- amorphous oxide with a metal composition of In:Ga:Zn = 4:2:3, H atom (neighbours Ga at 1.81 Å (which has 4 O), In at 1.84 Å (4 O); nearest O at 2.31 and 2.39 Å) at interstitial H (charge -1; as H on metal; nearest metals Ga at 1.8 Å, In at 1.8 Å, Zn at 2.5 Å, In at 2.8 Å and Ga at 2.8 Å): HSE06 on r2SCAN geometries (remark: such values missed their lab check, which had only other elements; a learned potential made the glass; usually not the lowest form at this charge) C_Q (e²qQ/h) of ²H 0.067 MHz, quadrupolar asymmetry parameter ηQ 0.14
- amorphous In-Ga-Zn oxide (In:Ga:Zn = 4:1:1), H atom (of a hydroxyl; nearest O at 0.973 and 2.08 Å; its O has In at 2.07 Å (which has 6 O), In at 2.21 Å (4 O), In at 2.54 Å (7 O)) at interstitial H (charge -1; as a hydroxyl; nearest metals In at 2.4 Å, In at 2.5 Å, In at 2.8 Å, In at 2.9 Å and In at 2.9 Å): HSE06 on r2SCAN geometries (remark: such values missed their lab check, which had only other elements; a learned potential made the glass; it may ionize in a larger cell; metals trap two of the electrons, and in HSE06 such forms are almost never as stable as charge +1; includes a lasting rearrangement of the glass) C_Q (e²qQ/h) of ²H 0.275 MHz, quadrupolar asymmetry parameter ηQ 0.07
- amorphous InGaZnO4 of low density (4.75 g/cm³), H atom (of a hydroxyl; nearest O at 0.973 and 2.42 Å; its O has Zn at 2.21 Å (which has 4 O), In at 2.26 Å (6 O), In at 2.43 Å (6 O)) at interstitial H (charge +1; as a hydroxyl; nearest metals Zn at 2.6 Å, In at 2.6 Å, In at 2.7 Å, Ga at 3.3 Å and Ga at 3.6 Å): HSE06 on r2SCAN geometries (remark: such values missed their lab check, which had only other elements; a learned potential made the glass; includes a lasting rearrangement of the glass) C_Q (e²qQ/h) of ²H 0.285 MHz, quadrupolar asymmetry parameter ηQ 0.02
- amorphous In2O3, H atom (of a hydroxyl; nearest O at 0.970 and 2.21 Å; its O has In at 2.31 Å (which has 6 O), In at 2.32 Å (6 O), In at 2.49 Å (6 O)) at interstitial H (charge -1; as a hydroxyl; nearest metals In at 2.6 Å, In at 2.7 Å, In at 2.7 Å, In at 2.8 Å and In at 2.9 Å): LAK on r2SCAN geometries (remark: such values missed their lab check, which had only other elements; a learned potential made the glass; it may ionize in a larger cell; metals trap two of the electrons, and in HSE06 such forms are almost never as stable as charge +1) C_Q (e²qQ/h) of ²H 0.289 MHz, quadrupolar asymmetry parameter ηQ 0.03
- amorphous oxide with a metal composition of In:Ga:Zn = 5:1:6, H atom (of a hydroxyl; nearest O at 0.971 and 2.73 Å; its O has Zn at 1.99 Å (which has 4 O), Zn at 2.08 Å (4 O), In at 2.35 Å (6 O)) at interstitial H (charge -1; as a hydroxyl; nearest metals Zn at 2.4 Å, Zn at 2.5 Å, In at 2.7 Å, Zn at 2.9 Å and Zn at 3.3 Å): LAK on r2SCAN geometries (remark: such values missed their lab check, which had only other elements; a learned potential made the glass; it may ionize in a larger cell; metals trap two of the electrons, and in HSE06 such forms are almost never as stable as charge +1) C_Q (e²qQ/h) of ²H 0.289 MHz, quadrupolar asymmetry parameter ηQ 0.01
- amorphous oxide with a metal composition of In:Ga:Zn = 1:3:6, H atom (of a hydroxyl; nearest O at 0.965 and 2.64 Å; its O has Ga at 1.89 Å (which has 4 O), Zn at 2.06 Å (4 O)) at interstitial H (charge +1; as a hydroxyl; nearest metals Ga at 2.4 Å, Zn at 2.6 Å, Zn at 2.7 Å, Zn at 2.8 Å and Ga at 3.2 Å): r2SCAN meta-GGA (remark: such values missed their lab check, which had only other elements; a learned potential made the glass) C_Q (e²qQ/h) of ²H 0.306 MHz, quadrupolar asymmetry parameter ηQ 0.07
- amorphous indium zinc oxide with an atomic In:Zn ratio of 1:5, H atom (neighbours Zn at 1.71 Å (which has 3 O), Zn at 1.75 Å (3 O); nearest O at 2.89 and 2.90 Å) at an O vacancy holding one H (charge +1; as H on metal; the missing O was bonded to 4 Zn; nearest metals Zn at 1.8 Å, Zn at 1.8 Å, Zn at 2.4 Å, Zn at 2.9 Å and Zn at 3.1 Å): r2SCAN meta-GGA (remark: such values missed their lab check, which had only other elements; a learned potential made the glass) C_Q (e²qQ/h) of ²H 0.044 MHz, quadrupolar asymmetry parameter ηQ 0.79
- amorphous In-Zn oxide (In:Zn = 1:3), H atom (of a hydroxyl; nearest O at 1.007 and 1.59 Å; its O has Zn at 1.96 Å (which has 4 O), Zn at 2.06 Å (4 O), In at 2.27 Å (6 O)) at interstitial H (charge -1; as a hydroxyl; nearest metals In at 2.3 Å, Zn at 2.4 Å, Zn at 2.6 Å, In at 2.7 Å and Zn at 2.7 Å): LAK on r2SCAN geometries (remark: such values missed their lab check, which had only other elements; a learned potential made the glass; it may ionize in a larger cell; metals trap two of the electrons, and in HSE06 such forms are almost never as stable as charge +1) C_Q (e²qQ/h) of ²H 0.172 MHz, quadrupolar asymmetry parameter ηQ 0.07
- amorphous Ga-Zn oxide (Ga:Zn = 1:2), H atom (of a hydroxyl; nearest O at 0.971 and 2.26 Å; its O has Zn at 2.02 Å (which has 4 O), Zn at 2.05 Å (5 O)) at an O vacancy holding two H (charge +2; as one H on metal and a hydroxyl; the missing O was bonded to 1 Ga and 3 Zn; nearest metals Ga at 1.9 Å, Zn at 1.9 Å, Zn at 2.1 Å, Zn at 2.8 Å and Zn at 3.3 Å): r2SCAN meta-GGA (remark: such values missed their lab check, which had only other elements; a learned potential made the glass) C_Q (e²qQ/h) of ²H 0.286 MHz, quadrupolar asymmetry parameter ηQ 0.01
- amorphous oxide with a metal composition of In:Ga:Zn = 2:1:3, H atom (neighbours Ga at 1.58 Å (which has 3 O), Zn at 2.05 Å (4 O); nearest O at 2.40 and 2.62 Å) at an O vacancy holding one H (charge +1; as H on metal; the missing O was bonded to 1 In, 2 Ga and 1 Zn; nearest metals Ga at 1.8 Å, Zn at 2.0 Å, Ga at 2.3 Å, In at 2.6 Å and In at 3.3 Å): HSE06 on r2SCAN geometries (remark: such values missed their lab check, which had only other elements; a learned potential made the glass) C_Q (e²qQ/h) of ²H 0.067 MHz, quadrupolar asymmetry parameter ηQ 0.24
- amorphous oxide with a metal composition of In:Ga:Zn = 10:1:1, H atom (of a hydroxyl; nearest O at 0.980 and 2.09 Å; its O has Zn at 2.16 Å (which has 4 O), In at 2.31 Å (6 O), In at 2.34 Å (6 O)) at interstitial H (charge -1; as a hydroxyl; nearest metals Zn at 2.5 Å, In at 2.6 Å, In at 2.6 Å, In at 3.0 Å and In at 3.3 Å): LAK on r2SCAN geometries (remark: such values missed their lab check, which had only other elements; a learned potential made the glass; it may ionize in a larger cell; metals trap two of the electrons, and in HSE06 such forms are almost never as stable as charge +1) C_Q (e²qQ/h) of ²H 0.256 MHz, quadrupolar asymmetry parameter ηQ 0.07
- amorphous indium gallium oxide with an atomic In:Ga ratio of 3:1, H atom (neighbours In at 1.82 Å (which has 5 O), In at 1.91 Å (6 O); nearest O at 2.29 and 2.37 Å) at interstitial H (charge -1; as H on metal; nearest metals In at 1.8 Å, In at 1.9 Å, Ga at 2.8 Å, Ga at 3.0 Å and Ga at 3.7 Å): HSE06 on r2SCAN geometries (remark: such values missed their lab check, which had only other elements; a learned potential made the glass; usually not the lowest form at this charge) C_Q (e²qQ/h) of ²H 0.060 MHz, quadrupolar asymmetry parameter ηQ 0.37
- amorphous oxide with a metal composition of In:Ga:Zn = 2:1:1, H atom (neighbours Zn at 1.54 Å (which has 3 O), Ga at 2.05 Å (5 O); nearest O at 2.33 and 2.46 Å) at interstitial H (charge -1; as H on metal; nearest metals Zn at 1.5 Å, Ga at 2.1 Å, In at 2.6 Å, In at 3.2 Å and Ga at 3.5 Å): r2SCAN meta-GGA (remark: such values missed their lab check, which had only other elements; a learned potential made the glass; usually not the lowest form at this charge) C_Q (e²qQ/h) of ²H 0.076 MHz, quadrupolar asymmetry parameter ηQ 0.27
- amorphous oxide with a metal composition of In:Ga:Zn = 3:1:1, H atom (of a hydroxyl; nearest O at 1.009 and 1.69 Å; its O has In at 2.20 Å (which has 5 O), In at 2.21 Å (6 O), In at 2.38 Å (6 O)) at interstitial H (charge +1; as a hydroxyl; nearest metals In at 2.6 Å, In at 2.6 Å, In at 2.8 Å, In at 2.9 Å and In at 3.1 Å): r2SCAN meta-GGA (remark: such values missed their lab check, which had only other elements; a learned potential made the glass) C_Q (e²qQ/h) of ²H 0.178 MHz, quadrupolar asymmetry parameter ηQ 0.03
- amorphous indium zinc oxide with an atomic In:Zn ratio of 2:1, H atom (neighbours In at 1.82 Å (which has 4 O), In at 2.10 Å (6 O); nearest O at 2.42 and 2.65 Å) at interstitial H (charge -1; as H on metal; nearest metals In at 1.8 Å, In at 2.1 Å, In at 2.7 Å, Zn at 3.1 Å and Zn at 3.4 Å): HSE06 on r2SCAN geometries (remark: such values missed their lab check, which had only other elements; a learned potential made the glass; usually not the lowest form at this charge) C_Q (e²qQ/h) of ²H 0.041 MHz, quadrupolar asymmetry parameter ηQ 0.66
- amorphous gallium zinc oxide with an atomic Ga:Zn ratio of 1:5, H atom (of a hydroxyl; nearest O at 0.968 and 2.34 Å; its O has Zn at 1.98 Å (which has 4 O), Zn at 2.04 Å (4 O); H at 1.86 Å) at an O vacancy holding two H (charge +2; as one H on metal and a hydroxyl; the missing O was bonded to 2 Ga and 1 Zn; nearest metals Ga at 1.4 Å, Zn at 1.9 Å, Ga at 2.3 Å, Zn at 3.6 Å and Zn at 3.6 Å): HSE06 on r2SCAN geometries (remark: such values missed their lab check, which had only other elements; a learned potential made the glass; includes a lasting rearrangement of the glass) C_Q (e²qQ/h) of ²H 0.294 MHz, quadrupolar asymmetry parameter ηQ 0.03
- amorphous gallium zinc oxide with an atomic Ga:Zn ratio of 5:1, H atom (of a hydroxyl; nearest O at 0.969 and 1.99 Å; its O has Ga at 1.96 Å (which has 5 O), Ga at 1.98 Å (5 O)) at interstitial H (charge -1; as a hydroxyl; nearest metals Ga at 2.3 Å, Ga at 2.4 Å, Ga at 2.4 Å, Ga at 2.9 Å and Ga at 3.0 Å): LAK on r2SCAN geometries (remark: such values missed their lab check, which had only other elements; a learned potential made the glass; metals trap two of the electrons, and in HSE06 such forms are almost never as stable as charge +1) C_Q (e²qQ/h) of ²H 0.278 MHz, quadrupolar asymmetry parameter ηQ 0.05
- amorphous oxide with a metal composition of In:Ga:Zn = 1:2:1, H atom (neighbours Ga at 1.55 Å (which has 3 O); nearest O at 2.70 and 2.71 Å) at an O vacancy holding one H (charge -1; as H on metal; the missing O was bonded to 3 In and 1 Ga; nearest metals Ga at 2.3 Å, In at 2.3 Å, In at 2.4 Å, In at 2.5 Å and Zn at 3.1 Å): LAK on r2SCAN geometries (remark: such values missed their lab check, which had only other elements; a learned potential made the glass; it may ionize in a larger cell; metals trap two of the electrons, and in HSE06 such forms are almost never as stable as charge +1; includes a lasting rearrangement of the glass) C_Q (e²qQ/h) of ²H 0.085 MHz, quadrupolar asymmetry parameter ηQ 0.06
- amorphous gallium zinc oxide with an atomic Ga:Zn ratio of 2:1, H atom (neighbours Ga at 1.58 Å (which has 3 O); nearest O at 2.62 and 2.75 Å) at an O vacancy holding one H (charge +1; as H on metal; the missing O was bonded to 2 Ga and 1 Zn; nearest metals Ga at 1.8 Å, Zn at 2.2 Å, Ga at 2.8 Å, Ga at 3.1 Å and Ga at 3.3 Å): HSE06 on r2SCAN geometries (remark: such values missed their lab check, which had only other elements; a learned potential made the glass) C_Q (e²qQ/h) of ²H 0.072 MHz, quadrupolar asymmetry parameter ηQ 0.05
- amorphous In-Ga-Zn oxide (In:Ga:Zn = 3:1:2), H atom (of a hydroxyl; nearest O at 0.981 and 1.83 Å; its O has Zn at 2.07 Å (which has 4 O), In at 2.12 Å (5 O)) at interstitial H (charge +1; as a hydroxyl; nearest metals Zn at 2.4 Å, In at 2.7 Å, In at 2.7 Å, In at 2.7 Å and Ga at 3.4 Å): LAK on r2SCAN geometries (remark: such values missed their lab check, which had only other elements; a learned potential made the glass) C_Q (e²qQ/h) of ²H 0.243 MHz, quadrupolar asymmetry parameter ηQ 0.09
- amorphous indium zinc oxide with an atomic In:Zn ratio of 5:1, H atom (neighbours In at 1.89 Å (which has 5 O), In at 1.98 Å (5 O), In at 2.00 Å (5 O); nearest O at 2.39 and 2.39 Å) at an O vacancy holding one H (charge +1; as H on metal; the missing O was bonded to 4 In; nearest metals In at 2.2 Å, In at 2.3 Å, In at 2.5 Å, In at 2.7 Å and Zn at 2.9 Å): HSE06 on r2SCAN geometries (remark: such values missed their lab check, which had only other elements; a learned potential made the glass) C_Q (e²qQ/h) of ²H -0.044 MHz, quadrupolar asymmetry parameter ηQ 0.43
- amorphous indium gallium oxide with an atomic In:Ga ratio of 1:1, H atom (neighbours Ga at 1.68 Å (which has 4 O), In at 1.92 Å (5 O); nearest O at 2.63 and 2.65 Å) at an O vacancy holding one H (charge +1; as H on metal; the missing O was bonded to 1 In and 3 Ga; nearest metals Ga at 1.8 Å, In at 2.0 Å, Ga at 2.5 Å, Ga at 2.7 Å and Ga at 3.0 Å): LAK on r2SCAN geometries (remark: such values missed their lab check, which had only other elements; a learned potential made the glass) C_Q (e²qQ/h) of ²H 0.083 MHz, quadrupolar asymmetry parameter ηQ 0.04
- amorphous In-Ga oxide (In:Ga = 1:5), H atom (neighbours Ga at 1.62 Å (which has 4 O); nearest O at 2.63 and 2.84 Å) at an O vacancy holding one H (charge +1; as H on metal; the missing O was bonded to 1 In and 2 Ga; nearest metals Ga at 1.8 Å, In at 2.2 Å, Ga at 2.3 Å, Ga at 3.4 Å and Ga at 3.7 Å): r2SCAN meta-GGA (remark: such values missed their lab check, which had only other elements; a learned potential made the glass) C_Q (e²qQ/h) of ²H 0.063 MHz, quadrupolar asymmetry parameter ηQ 0.13
- amorphous indium gallium oxide with an atomic In:Ga ratio of 1:2, H atom (neighbours In at 1.87 Å (which has 5 O), In at 1.88 Å (5 O); nearest O at 2.47 and 2.47 Å) at interstitial H (charge -1; as H on metal; nearest metals In at 1.9 Å, In at 1.9 Å, Ga at 2.7 Å, Ga at 2.8 Å and Ga at 3.3 Å): HSE06 on r2SCAN geometries (remark: such values missed their lab check, which had only other elements; a learned potential made the glass; usually not the lowest form at this charge) C_Q (e²qQ/h) of ²H 0.069 MHz, quadrupolar asymmetry parameter ηQ 0.18
- amorphous indium gallium oxide with an atomic In:Ga ratio of 2:1, H atom (of a hydroxyl; nearest O at 0.966 and 2.09 Å; its O has In at 2.10 Å (which has 6 O), In at 2.17 Å (5 O)) at interstitial H (charge -1; as a hydroxyl; nearest metals In at 2.4 Å, In at 2.5 Å, In at 2.6 Å, Ga at 2.8 Å and In at 3.1 Å): HSE06 on r2SCAN geometries (remark: such values missed their lab check, which had only other elements; a learned potential made the glass; the structure isn't a minimum in HSE06; it may ionize in a larger cell; metals trap two of the electrons, and in HSE06 such forms are almost never as stable as charge +1) C_Q (e²qQ/h) of ²H 0.299 MHz, quadrupolar asymmetry parameter ηQ 0.07
- amorphous Ga2O3, H atom (neighbours Ga at 1.58 Å (which has 4 O); nearest O at 2.46 and 2.58 Å) at interstitial H (charge -1; as H on metal; nearest metals Ga at 1.6 Å, Ga at 2.5 Å, Ga at 2.6 Å, Ga at 2.8 Å and Ga at 3.7 Å): HSE06 on r2SCAN geometries (remark: such values missed their lab check, which had only other elements; a learned potential made the glass; usually not the lowest form at this charge; includes a lasting rearrangement of the glass) C_Q (e²qQ/h) of ²H 0.065 MHz, quadrupolar asymmetry parameter ηQ 0.09
- amorphous In-Ga-Zn oxide (In:Ga:Zn = 2:1:2), H atom (neighbours Zn at 1.54 Å (which has 3 O), Zn at 1.94 Å (4 O); nearest O at 2.48 and 2.51 Å) at interstitial H (charge -1; as H on metal; nearest metals Zn at 1.5 Å, Zn at 1.9 Å, Zn at 2.3 Å, In at 2.7 Å and Zn at 3.3 Å): HSE06 on r2SCAN geometries (remark: such values missed their lab check, which had only other elements; a learned potential made the glass; usually not the lowest form at this charge; includes a lasting rearrangement of the glass) C_Q (e²qQ/h) of ²H 0.070 MHz, quadrupolar asymmetry parameter ηQ 0.24